Computed values

formula & space group & system & theory & remark & result \\
\hline
scheelite-type SrWO$_4$ & - & N replacing O ($\mathrm{N_{O}}$) & HSE06 & - & E(2+/3+) - E$_{VBM}$ 0.93 eV; E$_{CBM}$ - E(2+/3+) 5.11 eV; E(1+/2+) - E$_{VBM}$ 1.81 eV; E$_{CBM}$ - E(1+/2+) 4.24 eV; E(0/1+) - E$_{VBM}$ 1.88 eV; E$_{CBM}$ - E(0/1+) 4.17 eV \\
Na$_8$Ga$_2$O$_7$ & P2$_1$/c, no. 14 & Na-on-Ga antisite ($\mathrm{Na_{Ga}}$), site 4e at 0.19 0.72 0.15, in the growth that favours it most & r2SCAN with HSE06 band edges & further charges may be stable & E$_{form}$ at the VBM (q = 0) 2.01 eV; E$_{form}$ at the VBM (q = -1) 3.41 eV; E$_{form}$ at the VBM (q = -2) 5.76 eV \\
Mg2CdS3 & Fdd2 & Al on Mg's site, site 8a at 0 0 0 & r2SCAN with HSE06 band edges & - & E(0/1+) - E$_{VBM}$ 3.50 eV; E$_{CBM}$ - E(0/1+) 0.07 eV \\
AgScP2Se6 & P-31c & As on Se's site & r2SCAN+rVV10 with HSE06 band edges & further charges may be stable & E(1-/0) - E$_{VBM}$ 0.85 eV; E$_{CBM}$ - E(1-/0) 1.53 eV \\